Calculated properties

formula	theory	remark	result
glassy Hf₁₉.₃Si₉.₇Ti₄.₃O₆₆.₇	r2SCAN meta-GGA	a learned potential made the glass	static relative permittivity 15.1
glassy AgGeTe (atomic ratio Ag:Ge:Te = 5:47:48)	r2SCAN with HSE06's shift	a learned potential made the glass; this method failed a lab check: Tauc gap, between like materials	computed Tauc gap 0.392 eV
glassy Hf–La–O–N (33.1 at.% Hf, 3.3 at.% La, 49 at.% O and 14.6 at.% N)	r2SCAN with HSE06's shift	a learned potential made the glass	computed Tauc gap 3.80 eV; refractive index (633 nm) 2.274
glassy GeSbSe (atomic ratio Ge:Sb:Se = 18:26:56)	r2SCAN meta-GGA	a learned potential made the glass	static relative permittivity 19.9
glassy SiAsSbSe (atomic ratio Si:As:Sb:Se = 24:15:10:51)	r2SCAN with HSE06's shift	a learned potential made the glass	refractive index (1550 nm) 2.615
amorphous Al65Si13Hf12Sr10 oxide	r2SCAN with HSE06's shift	a learned potential made the glass	computed Tauc gap 5.99 eV; refractive index (633 nm) 1.693
glassy Zr₁₃.₄La₁₁.₃Al₉.₁Nb₂.₅O₆₃.₇	r2SCAN meta-GGA	a learned potential made the glass	static relative permittivity 19.4
glassy Al₂₇.₃Si₁₀.₆O₆₂.₁	r2SCAN with HSE06's shift	a learned potential made the glass	computed Tauc gap 5.96 eV; refractive index (633 nm) 1.617
glassy Ta₂₄.₈Sr₆.₆O₆₈.₆	r2SCAN with HSE06's shift	a learned potential made the glass	computed Tauc gap 4.73 eV; refractive index (633 nm) 2.018
glassy GeSbSe (atomic ratio Ge:Sb:Se = 5:48:47)	r2SCAN with HSE06's shift	a learned potential made the glass; this method failed a lab check: Tauc gap, between like materials	computed Tauc gap 0.914 eV
glassy Al–B–Si–O–N (14 at.% Al, 14 at.% B, 13.1 at.% Si, 40.7 at.% O and 18.3 at.% N)	r2SCAN with HSE06's shift	a learned potential made the glass	computed Tauc gap 5.67 eV; refractive index (633 nm) 1.699
glassy Ge₂As₃Te₅	r2SCAN with HSE06's shift	a learned potential made the glass; this method failed a lab check: Tauc gap, between like materials	computed Tauc gap 0.689 eV
glassy Al₁₈.₂Ta₁₂.₃Ti₃.₈O₆₅.₇	r2SCAN meta-GGA	a learned potential made the glass	static relative permittivity 13.3
amorphous As24Ge11.5Sb10Te54.5	HSE06 hybrid DFT	a learned potential made the glass	computed band gap excluding tail states 1.30 eV
glassy Ti₁₅.₇Nb₁₅.₁O₆₉.₂	r2SCAN+rVV10	a learned potential made the glass	mass density 4.210 g/cm^3; Young's modulus 91.7 GPa; avg. CN of cations 5.59; average bond distance 1.949 angstrom; formation energy -3.05 eV per atom
amorphous Hf55Zr26Ti19 oxide	r2SCAN with HSE06's shift	a learned potential made the glass	computed Tauc gap 4.43 eV; refractive index (633 nm) 2.182
glassy Hf–Mg–O–N (21.9 at.% Hf, 19.4 at.% Mg, 49.9 at.% O and 8.8 at.% N)	r2SCAN+rVV10	a learned potential made the glass	mass density 7.114 g/cm^3; Young's modulus 132 GPa; avg. CN of cations 5.39; average bond distance 2.074 angstrom; formation energy -3.07 eV per atom
glassy Hf–Sr–O–N (27.9 at.% Hf, 10.9 at.% Sr, 50.2 at.% O and 11 at.% N)	r2SCAN with HSE06's shift	a learned potential made the glass	computed Tauc gap 3.98 eV; refractive index (633 nm) 2.101
amorphous Hf33Y25Si24Zr18 oxynitride with 49% N	r2SCAN meta-GGA	a learned potential made the glass	static relative permittivity 20.5
glassy GeTeS (atomic ratio Ge:Te:S = 47:24:29)	r2SCAN+rVV10	a learned potential made the glass	mass density 4.513 g/cm^3; Young's modulus 30.6 GPa; average coordination number 2.91; average bond distance 2.499 angstrom; formation energy -0.0686 eV per atom
amorphous Ta54Pb25Zr21 oxide	r2SCAN meta-GGA	a learned potential made the glass	static relative permittivity 21.3
amorphous Hf68Y32 oxynitride with 46% N	r2SCAN+rVV10	a learned potential made the glass	mass density 8.376 g/cm^3; Young's modulus 141 GPa; avg. CN of cations 5.78; average bond distance 2.196 angstrom; formation energy -2.79 eV per atom
glassy Hf₂₀.₂La₁₃.₁Zr₂.₁O₆₄.₅	r2SCAN+rVV10	a learned potential made the glass	mass density 7.865 g/cm^3; Young's modulus 116 GPa; avg. CN of cations 6.55; average bond distance 2.263 angstrom; formation energy -3.76 eV per atom
glassy Ta₁₉Ba₁₆.₈O₆₄.₂	r2SCAN meta-GGA	a learned potential made the glass	static relative permittivity 13.8
amorphous Si73Ca16Al11 oxide	r2SCAN+rVV10	a learned potential made the glass	mass density 2.410 g/cm^3; Young's modulus 68.0 GPa; avg. CN of cations 4.30; average bond distance 1.803 angstrom; formation energy -3.06 eV per atom
glassy GeSiTe (atomic ratio Ge:Si:Te = 29:37:34)	r2SCAN+rVV10	a learned potential made the glass	mass density 4.517 g/cm^3; Young's modulus 47.5 GPa; average coordination number 3.33; average bond distance 2.504 angstrom; formation energy 0.111 eV per atom
glassy Hf₂₀.₈La₁₂.₂Al₂.₉O₆₄.₂	r2SCAN with HSE06's shift	a learned potential made the glass	computed Tauc gap 5.52 eV; refractive index (633 nm) 2.039
glassy Al₁₇.₇Si₁₂.₆Ba₉O₆₀.₇	r2SCAN with HSE06's shift	a learned potential made the glass	computed Tauc gap 6.11 eV; refractive index (633 nm) 1.603
glassy AgGeTeS (atomic ratio Ag:Ge:Te:S = 5:9:66:20)	r2SCAN with HSE06's shift	a learned potential made the glass; this method failed a lab check: Tauc gap, between like materials	computed Tauc gap 0.536 eV
glassy Si₁₈.₅La₁₁.₃Y₆.₅O₆₃.₇	HSE06 hybrid DFT	a learned potential made the glass	computed E_g (with band tails) 5.65 eV
non-crystalline Fe₇NiP₂	r2SCAN meta-GGA	a learned potential made the glass	mass density 7.236 g/cm^3; average coordination number 12.2; average bond distance 2.557 angstrom; formation energy -0.122 eV per atom
glassy Hf₁₀.₃Sr₁₀.₃Ta₈.₃Nb₅.₅O₆₅.₅	r2SCAN meta-GGA	a learned potential made the glass	static relative permittivity 15.8